DFT results

Cu2HgGeTeS3 (No. 8), (11-2) slab; r²SCAN; specific surface energy: 0.39 J/m^2